First-principles data

the product complex of the gas-phase silylation Ni(dmap)2 + Si2H6 → Ni(SiH3)(dmap) + SiH3OCH(CH2N(CH3)2)(CH3), singlet; dmap: 1-dimethylamino-2-propoxide; ωB97X-V (remark: spin-contaminated); internuclear distance R(O–Si) of the additional bond between the two reactant fragments 2.05 Å; O-Si MBO (additional reactant–reactant bond) 0.44; Σq_Hirshfeld (atoms of reactant 1) 0.30 e; magnitude of the net spin population on the first reactant's atoms 0.03